Simulation summary

compound & symmetry & case & method & remark & substitutional energy [eV] \\
\hline
cubic LiBa$_{2}$PtO$_{6}$ & Fm-3m, #225 & Cu$_\text{Pt}$ defect, 1 in 4 & DFT-PBEsol & - & 3.15 \\
trigonal Zn$_{3}$S$_{2}$Se & P3m1, #156 & Bi$_\text{Se}$ defect, 1 in 4 & DFT (LDA) & doubtful: it includes the strain energy of another functional's geometry & 3.16 \\
orthorhombic Ag$_{2}$BiO$_{3}$ & Pnn2, #34 & Au$_\text{Ag}$ defect (3-fold site), 1 in 8 & DFT-HSE06 & - & 0.61 \\
tetragonal TiFePt$_{2}$ & P4/mmm, #123 & Ru$_\text{Fe}$ defect, 1 in 8 & DFT (LDA) & doubtful: it includes the strain energy of another functional's geometry & 0.06 \\
monoclinic SrWGaO$_{5}$ & C2/c, #15 & vanadium at the W position, 1 in 4 & r2SCAN+D3(BJ) & doubtful: it includes the strain energy of another functional's geometry & -2.78 \\
hexagonal MnFe$_{6}$Ga & P-6m2, #187 & Au$_\text{Fe}$ defect (site 2 of 2), 1 in 18 & DFT-r2SCAN & doubtful: it includes the strain energy of another functional's geometry & -1.02 \\
monoclinic Nb$_{4}$IrPd$_{3}$Si$_{4}$ & Pm, #6 & Ge$_\text{Si}$ defect (site 4 of 4), 1 in 8 & SevenNet-l3i5 (machine-learned potential) & - & 0.78 \\
CdHg3Zn2S6 & P3m1 & B substituting for Zn (site 2 of 2), 1 in 6 & DFT-HSE06 & doubtful: it includes the strain energy of another functional's geometry & 3.59 \\
NiAs-type scandium monotelluride & P6$_{3}$/mmc, #194 & Nb$_\text{Sc}$ defect, 1 in 24 & DFT-r2SCAN & - & 2.64 \\
monoclinic YSc$_{3}$In$_{3}$N$_{7}$ & Cm, #8 & Sn$_\text{In}$ defect (site 2 of 3), 1 in 9 & DFT-HSE06 & doubtful: it includes the strain energy of another functional's geometry & 1.49 \\
monoclinic InAt$_{3}$ & C2/m, #12 & Mg$_\text{In}$ defect, 1 in 8 & HSE06+D3(BJ) & - & -0.44 \\
La2RhSi3 & P6/mmm & Al substituting for Si, 1 in 12 & N12 & - & 0.90 \\
orthorhombic ScAgTiS$_{4}$ & Imma, #74 & Sb$_\text{Ti}$ defect, 1 in 4 & r2SCAN+D3(BJ)-ATM & - & 3.86 \\
Ca2Ta2O7 & Fd-3m & Pt substituting for Ta, 1 in 8 & r2SCAN+rVV10 & - & 9.91 \\
monoclinic Ge$_{11}$SiC$_{4}$ & Pm, #6 & N$_\text{C}$ defect (site 1 of 4), 1 in 8 & optB86b-vdW & doubtful: it includes the strain energy of another functional's geometry & -0.37 \\
cubic BaSr$_{3}$O$_{4}$ & Pm-3m, #221 & As$_\text{O}$ defect (next to 6 Sr), 1 in 16 & DFT-r2SCAN & - & 5.97 \\